Calculated properties

amorphous InGaZnO4 with 6.9 OH per nm², O atom (bonded to C, and to Ga of the surface) of intact adsorbed CO2, coverage 0.86 per nm² by HSE06 ΔSCF on r²SCAN+rVV10 geometries (remark: not checked against measurements; one small patch, and a learned potential made the glass; the surface is metastable, as it has a lower form; at best metastable, as a reacted form is lower; a bond of the surface opens) -> ΔBE(O 1s) vs. O bonded to C in CO2(g) -4.65 eV